1. FeTa3S6 (iron tantalum sulfide) (No. 182), (0001) face: r²SCAN work function 4.20 eV
2. Sc6In2N (Fm-3m), (331) surface: r²SCAN work function 3.57 eV
3. Sc11Rh4In9 (Cmmm), (130) surface: r2SCAN+rVV10 work function 3.94 eV
4. V3Mn3Si2 (vanadium manganese silicide) (No. 160), (11-20) face: r²SCAN work function 4.70 eV